Compound; Symmetry; Theory; Result
La3WO6Cl3; P63/m; r2SCAN; "mean Bader atomic volume of lanthanum 17.8 Å^3; mean Bader atomic volume of tungsten 9.1 Å^3; mean Bader atomic volume of oxygen 12.1 Å^3; mean Bader atomic volume of chlorine 25.0 Å^3"
monoclinic C4H4BrCuO4PS; P2_1/c; r2SCAN+rVV10; "valence-band density-of-states effective mass 6.3 mₑ; valence-band effective DOS at 300 K 3.9e+20 cm⁻³; E(VB) − E(VB−1) in the spin channel of the valence-band maximum 0.00 eV"